DFT results

As measured, unstrained HfO2 (phase not stated) has a density of 10.01 g/cm³. We ran DFT (PBE) on t-hafnium dioxide (-1% (001) biaxial strain) and found that its cell parameter a is 3.553 angstrom, its lattice constant c is 5.252 angstrom, its D_calc is 10.54 g/cm^3, its average nearest-neighbor distance is 2.054 angstrom, its d_min(O–first shell) is 2.054 angstrom and its maximum distance from O to its first-shell neighbors is 2.054 angstrom.
When MoO2 (molybdenum(IV) oxide) [P4_2nm, tetragonal] (at the lattice parameters of MnO2) is calculated with DFT (PBE), the average nearest-neighbor distance is 1.850 angstrom and the avg. NN distance at the Mo site (6 neighbors) is 1.910 angstrom.
When 3R-NbSe2 [R3m] (-1.5% biaxial strain in the (0001) plane) is calculated with PBE+D3(BJ), the out-of-plane strain ε⊥ for the (0001) orientation is 0.540 %.
We ran SevenNet-l3i5 (machine-learned potential) on CoPt2Si6 [P-3m1, trigonal] (remark: without LO-TO splitting) and found that its top zone-centre optical mode is 387 cm^-1.